{"formula": "α-quartz SiO2", "sg": "P3221", "case": "interstitial C, net spin 1 μB at charge -1 and 0 μB at charge -2", "xc": "DFT-r2SCAN", "remark": "such barriers missed their lab check, and real ones can be far lower", "classical capture barrier from the configuration-coordinate curves (electron capture at charge -1) [eV]": 0.10, "Marcus capture barrier (electron capture at charge -1) [eV]": 0.10}
{"formula": "gallium(III) nitride", "case": "interstitial Rh atom (Rh_i), total spin moment of 1 μB in the +2 charge state and 2 μB in the +1 charge state", "xc": "DFT-HSE06", "remark": "from an extrapolated curve; such barriers missed their lab check, and real ones can be far lower", "classical capture barrier from the configuration-coordinate curves (electron capture at charge +2) [eV]": 0.25, "classical capture barrier from the configuration-coordinate curves (hole capture at charge +1) [eV]": 0.18}
{"formula": "monoclinic hafnia", "case": "substitutional Fe impurity at the Hf site (FeHf), total spin moment of 5 μB in the -1 charge state and 4 μB in the -2 charge state", "xc": "DFT-r2SCAN", "remark": "the host also self-traps holes; such barriers missed their lab check, and real ones can be far lower", "classical capture barrier from the configuration-coordinate curves (hole capture at charge -2) [eV]": 1.75, "Marcus capture barrier (hole capture at charge -2) [eV]": 1.61}
{"formula": "bixbyite indium(III) oxide", "case": "substitutional Be impurity at the In site (BeIn), In site in a shell of 6 O, mean radius 2.19 Å, charge states 0 and -1 with net moments of 1 μB and 0 μB respectively", "xc": "DFT-HSE06", "remark": "the same atoms are lower as another defect; the carrier changes its orbital on the way; such barriers missed their lab check, and real ones can be far lower", "classical capture barrier from the configuration-coordinate curves (electron capture at charge 0) [eV]": 0.02, "Marcus capture barrier (electron capture at charge 0) [eV]": 0.05}
{"formula": "silicon", "case": "interstitial Cl atom (Cl_i), total spin moment of 0 μB in the +1 charge state and 1 μB in the 0 charge state", "xc": "DFT-HSE06", "remark": "depends on the cell's size; from an extrapolated curve; such barriers missed their lab check, and real ones can be far lower", "classical capture barrier from the configuration-coordinate curves (electron capture at charge +1) [eV]": 0.03}
{"formula": "beta-Si3N4", "sg": "P63/m", "case": "interstitial Fe, net spin 3 μB at charge -1 and 2 μB at charge -2, in a metastable form at charge -1", "xc": "HISS", "remark": "a lower electronic state was found; the carrier changes its orbital on the way; one vibration describes it poorly; from an extrapolated curve; such barriers missed their lab check, and real ones can be far lower", "classical capture barrier from the configuration-coordinate curves (electron capture at charge -1) [eV]": 0.03}
{"formula": "alpha-aluminum oxide", "sg": "R-3c", "case": "substitutional Cr impurity at the Al site (CrAl), total spin moment of 3 μB in the 0 charge state and 4 μB in the -1 charge state", "xc": "HISS", "remark": "the carrier changes its orbital on the way; from an extrapolated curve; such barriers missed their lab check, and real ones can be far lower", "classical capture barrier from the configuration-coordinate curves (electron capture at charge 0) [eV]": 0.27}
{"formula": "monoclinic zirconium dioxide", "case": "substitutional Co impurity at the Zr site (CoZr), total spin moment of 4 μB in the -1 charge state and 3 μB in the -2 charge state", "xc": "DFT-r2SCAN", "remark": "from an extrapolated curve; such barriers missed their lab check, and real ones can be far lower", "classical capture barrier from the configuration-coordinate curves (electron capture at charge -1) [eV]": 0.75}
{"formula": "IGZO", "sg": "P2/m", "case": "vacancy–vacancy complex (VO–VZn), ordered-cation model, O site with local environment Ga×2, Zn×2, mean 1.99 Å, N↑ − N↓ equivalent to 1 μB at q = +1 and 0 μB at q = 0", "xc": "HISS", "remark": "one charge is never the lowest (negative U); such barriers missed their lab check, and real ones can be far lower", "classical capture barrier from the configuration-coordinate curves (electron capture at charge +1) [eV]": 0.48, "Marcus capture barrier (electron capture at charge +1) [eV]": 0.59, "classical capture barrier from the configuration-coordinate curves (hole capture at charge 0) [eV]": 0.00, "Marcus capture barrier (hole capture at charge 0) [eV]": 0.00}
{"formula": "aluminum arsenide", "case": "substitutional Co impurity at the Al site (CoAl), total spin moment of 2 μB in the 0 charge state and 3 μB in the -1 charge state", "xc": "HISS", "remark": "from an extrapolated curve; such barriers missed their lab check, and real ones can be far lower", "classical capture barrier from the configuration-coordinate curves (hole capture at charge -1) [eV]": 0.04, "Marcus capture barrier (hole capture at charge -1) [eV]": 0.02}
{"formula": "β-gallium(III) oxide", "sg": "C2/m", "case": "substitutional Pt impurity at the Ga site (PtGa), Ga site in a shell of 6 O, mean radius 2.00 Å, charge states 0 and -1 with net moments of 1 μB and 0 μB respectively", "xc": "DD-r²SCAN", "remark": "a lower electronic state was found; such barriers missed their lab check, and real ones can be far lower", "classical capture barrier from the configuration-coordinate curves (electron capture at charge 0) [eV]": 0.12, "Marcus capture barrier (electron capture at charge 0) [eV]": 0.11}
{"formula": "4H-silicon carbide", "case": "interstitial Fe atom (Fe_i), total spin moment of 1 μB in the -1 charge state and 0 μB in the -2 charge state", "xc": "HISS", "remark": "such barriers missed their lab check, and real ones can be far lower", "classical capture barrier from the configuration-coordinate curves (electron capture at charge -1) [eV]": 0.03, "Marcus capture barrier (electron capture at charge -1) [eV]": 0.03}
{"formula": "diamond-cubic Ge", "sg": "Fd-3m", "case": "Re on Ge's site, net spin 1 μB at charge 0 and 0 μB at charge -1", "xc": "DFT-r2SCAN", "remark": "one charge would lose its carrier to a band; such barriers missed their lab check, and real ones can be far lower", "classical capture barrier from the configuration-coordinate curves (electron capture at charge 0) [eV]": 1.07, "Marcus capture barrier (electron capture at charge 0) [eV]": 1.34, "classical capture barrier from the configuration-coordinate curves (hole capture at charge -1) [eV]": 0.05, "Marcus capture barrier (hole capture at charge -1) [eV]": 0.05}
{"formula": "zinc-blende GaP", "sg": "F-43m", "case": "Ru on Ga's site, net spin 0 μB at charge +1 and 1 μB at charge 0", "xc": "HISS", "remark": "from an extrapolated curve; such barriers missed their lab check, and real ones can be far lower", "classical capture barrier from the configuration-coordinate curves (electron capture at charge +1) [eV]": 2.01}
{"formula": "ordered Hf0.5Zr0.5O2", "sg": "Pc", "case": "substitutional Pt impurity at the Hf site (PtHf), total spin moment of 0 μB in the 0 charge state and 1 μB in the -1 charge state", "xc": "HISS", "remark": "from an extrapolated curve; such barriers missed their lab check, and real ones can be far lower", "classical capture barrier from the configuration-coordinate curves (electron capture at charge 0) [eV]": 0.19}